| compound | system | functional | remark | result |
|---|---|---|---|---|
| a-Al2O3/bixbyite In2O3(001) | Al atom (bonded to 5 O at 1.74 to 2.03 Å; 3.8 Å from the defect's centre; 1.4 Å into the amorphous Al2O3 from the interface) at an O vacancy with 2 N in place of 2 O beside it (charge +4; 0.9 Å into the amorphous Al2O3 from the interface) in a stack | PBEsol ΔSCF on HSE06 geometries | atoms' shifts narrowly missed their lab check; one small model of the interface; includes a wider rearrangement of the stack; atoms move off their sites; the frozen core made Al's shifts 12% off in test molecules | Al 2p BE shift vs. the same atom without the defect 1.17 eV; initial-state contribution to the Al 2p core-level shift relative to the same atom without the defect 1.22 eV; final-state (screening) contribution to the Al 2p binding energy shift relative to the same atom in the defect-free structure -0.05 eV |
| a-Al2O3 on a-InGa3Zn2O8 | Al atom (bonded to 4 O at 1.76 to 1.88 Å and 1 N at 1.98 Å; bonded to the added N; 3.2 Å into the amorphous Al2O3 from the interface) at an O vacancy with added N (charge +5; 5.0 Å into the amorphous Al2O3 from the interface) in a stack | r2SCAN ΔSCF on HSE06 geometries | atoms' shifts narrowly missed their lab check; one small model of the interface; includes a wider rearrangement of the stack; atoms move off their sites; the frozen core made Al's shifts 12% off in test molecules | Al 2p BE shift vs. the same atom without the defect 1.08 eV |